When Cr2MnRu [Pmmm] is calculated with DFT-r2SCAN, the L* is 78, the CIELAB red-green coordinate a* is 1, the CIELAB b* is -1 and the metric chroma C*_ab is 1. We ran DFT-r2SCAN on Sr2Pt3AgGe4 [P-4m2] and found that its L* is 81, its CIELAB red-green coordinate a* is 2, its CIELAB b* is 12 and its metric chroma C*_ab is 12. We ran DFT-r2SCAN on Sc2Ni6B [R-3m] and found that its L* is 80, its CIELAB red-green coordinate a* is 1, its CIELAB b* is 6 and its metric chroma C*_ab is 6. When ScMnCu4In2 [P4/mmm] is calculated with DFT-r2SCAN, the L* is 75, the CIELAB red-green coordinate a* is 4, the CIELAB b* is 9 and the metric chroma C*_ab is 10.